DFT results

| Compound | Space group | Case | Functional | Remark | Result |
|---|---|---|---|---|---|
| AbbA/CaB-stacked ZrSSe over GaSe (Se, Zr and S planes from the bottom up) | - | sites lettered from the bottom, anions in capitals, strained to a common lattice | rev-vdW-DF2 | not checked against measurements; sensitive to the choice of valence shells | energy relative to AbbA BcA stacking 13.90 meV per unit cell; interlayer spacing between the facing atomic planes 3.181 Å |
| (CH3)3CNH2 adsorbed on Ru(0001) precovered with 2.9 tmm per nm² | - | 1.02 nm² cell, tmm: trimethylenemethane | optB88-vdW//rev-vdW-DF2 | the same calculation in rev-vdW-DF2 missed its lab check on clean surfaces | adsorption energy (negative if bound) -0.52 eV |
| MoCl5 + GeH2 → Mo(GeH2Cl)Cl4 (insertion, gas phase) | - | - | ωB97X-D3(BJ) | the bond is only partly broken in the product | reaction entropy at 298 K and 1 bar -165.5 J/(mol K); zero-point contribution to the reaction enthalpy 15.4 kJ/mol |
| reaction Al(C2H5)3* → Al(C2H5)2* + C2H5* on Al-terminated Al3Ti(110) precovered with 2.9 CH3CH(CH3)O per nm² | - | 1.4 nm² cell | rev-vdW-DF2 | the layer rearranges into a lower form than its reference | Al-C distance in the transition state (breaking bond) 2.43 Å; magnitude of the transition state's imaginary frequency (rigid slab) 92 cm-1; net Bader charge on the adsorbate in the transition state -0.71 e; zero-point correction to the forward barrier 0.04 eV |
| Zn2SnO4 | P4122 | In on Sn's site, in the growth that favours it most, with chemical potentials relative to the elements of -2.98 eV for In and -3.41 eV for Sn | r2SCAN with HSE06 band edges | not checked against measurements | formation energy with Fermi level at valence band top (charge +1) 1.67 eV; formation energy with Fermi level at valence band top (charge -1) 2.87 eV; formation energy with Fermi level in mid gap 1.23 eV |
| the reaction Ta(N(CH3)2)2* → Ta(N(CH3)2)* + N(CH3)2* on Al-terminated Al3Ta(110) precovered with 17.2 Al per nm² | - | 1.4 nm² cell | RPBE//rev-vdW-DF2 | a lower path, on which other bonds change too, may exist | activation barrier from the adsorbed reactant 0.74 eV |
| N diffusion along the Ir(111)/Ti-terminated TiN(111) coincidence interface | - | matched at 16:13 surface cells, rotated by 13.9°, TiN strained by 0.8% and 0.8% | r2SCAN meta-GGA | this method missed its lab check; an idealized interface | segregation energy from its most stable site in bulk Ir (negative if bound) -2.58 eV |
| bixbyite indium(III) oxide | #206 | (Si_{In} + O_{i}) complex, charge +1, C1 symmetry, local vibrational mode: the 3rd highest of 5 found about its light atoms, mainly a stretch of O-Si | HSE06 at r2SCAN's lattice | its lab check passed, but had no case like this | harmonic wavenumber 745 cm-1 |
| 22.4 F/nm² adsorbed on the initially bare 4H-SiC (11-20) surface | - | 1.07 nm² cell | r2SCAN+rVV10 | a rebuilt layer, which a real surface needn't reach | mean Bader charge (added F bonded to 1 Si) -0.86 e; mean F-Si bond length (added F bonded to 1 Si) 1.578 Å |
| aluminum nitride | - | (O_{N} + S_{N}) complex, charge +1, spin 1/2, about C1 symmetry, nucleus: N with 4 Al at 1.86 to 1.90 Å, 1.86 Å from the atom with the most spin | HSE06 hybrid DFT | this charge is never the stable one | principal ¹⁴N hyperfine value (smallest in size) 25.2 MHz; principal ¹⁴N hyperfine value (middle in size) 25.4 MHz; principal ¹⁴N hyperfine value (largest in size) 32.6 MHz; core-polarization part of the isotropic ¹⁴N hyperfine coupling -1.81 MHz |
| wz-Al0.75Sc0.25N with Si and compensating vacancies on 6.25% and 2.08% of the cation lattice sites, respectively | - | (0001) film at +3% biaxial strain, one quasi-random Al32Sc12Si3N48 cell, lowest unconstrained path found for polarization reversal in 48 formula units | HSE06 on r2SCAN+rVV10 geometries | - | computed band gap (at the transition state) 3.83 eV |
| wurtzite-structure AlN containing 16.7 at.% calcium and 16.7 at.% hafnium relative to total cations | - | (0001) film at +1% biaxial strain, one quasi-random Al32Ca8Hf8N48 cell, lowest unconstrained path found for polarization reversal in 48 formula units | DFT (PBEsol) | not checked against measurements | switching barrier 42.3 meV per formula unit |